Ba2HP in R-3m by DFT-HSE06 → calculated smallest direct band-gap energy Eg,dir 2.03 eV
CoF6Mn2 in P-31m, element: Mn by PBEsol+U+V (U and V by linear response) → largest magnetic moment on any atom calculated with PBEsol+U+V 4.24 μ_B
Tl4I3Br in Im-3m by DFT-HSE06 → calculated smallest direct band-gap energy Eg,dir 2.24 eV
Cs2GaIO6 in P-3m1 by r²SCAN+rVV10 → formation enthalpy -1.34 eV atom⁻¹
Ni3S4Zr in Pm-3n by DFT-r2SCAN → ρ_calc 5.36 g/cm³, energy relative to competing phases 176 meV/atom, cohesive energy (E_coh) 4.70 eV atom⁻¹, DOS at the Fermi level 0.39 per eV per atom
CdNi2Ti in Fm-3m by DFT-r2SCAN → ρ_calc 8.39 g/cm³, energy relative to competing phases 139 meV/atom, cohesive energy (E_coh) 3.96 eV atom⁻¹, DOS at the Fermi level 0.72 per eV per atom
CoIr4OsTa2 in P4/mmm by DFT-r2SCAN → mean atomic volume 14.5 Å3/atom
GeO6ReSr2 in Fm-3m by DFT-r2SCAN → mean atomic volume 11.9 Å3/atom
Sm3BiN in Pm-3m by DFT-PBEsol (remark: 4f moments left out) → net spin moment 0.00 μB/atom
cesium strontium iodide in Cmcm by rev-vdW-DF2 → net spin moment 0.00 μB/atom
OTaYb in P4/nmm by DFT-PBE → net spin moment 0.00 μB/atom
Ba6Cr5O16Si in R3 by r²SCAN+U → calculated smallest direct band-gap energy Eg,dir 1.46 eV